amorphous oxide with a metal composition of In:Ga:Zn = 1:1:2, O atom (bonded to 3 In and 1 Zn; 3.12 Å from the defect) at an O vacancy holding two H (charge +2; as one H on metal and a hydroxyl; the missing O was bonded to 1 Ga and 2 Zn; nearest metals Ga at 1.9 Å, Zn at 2.0 Å, Zn at 2.5 Å, Ga at 3.3 Å and Zn at 3.4 Å)
functional: DFT-r2SCAN
remark: such values missed their lab check; a learned potential made the glass
C_Q(¹⁷O): 2.91 MHz
ηQ: 0.41

amorphous oxide with a metal composition of In:Ga:Zn = 3:1:1, O atom (bonded to 2 In and 2 Ga at 1.99 to 2.32 Å), defect-free, melt-quenched sample 8
functional: LAK on r2SCAN geometries
remark: such values missed their lab check; a learned potential made the glass
C_Q(¹⁷O): -2.36 MHz

gallium zinc oxide (amorphous, 1 Ga per 1 Zn), O atom (bonded to 2 Ga and 1 Zn at 1.80 to 1.96 Å), defect-free, melt-quenched sample 5
functional: r2SCAN with semicore states
remark: such values missed their lab check; a learned potential made the glass
C_Q(¹⁷O): 4.94 MHz

amorphous Ga-Zn oxide (Ga:Zn = 2:1), O atom (bonded to 2 Ga and 2 Zn; 3.58 Å from the defect) at an O vacancy holding one H (charge +1; as H on metal; the missing O was bonded to 3 Ga; nearest metals Ga at 1.8 Å, Ga at 1.9 Å, Ga at 2.9 Å, Ga at 3.5 Å and Zn at 3.5 Å)
functional: DFT-r2SCAN
remark: such values missed their lab check; a learned potential made the glass
C_Q(¹⁷O): -4.42 MHz
ηQ: 0.67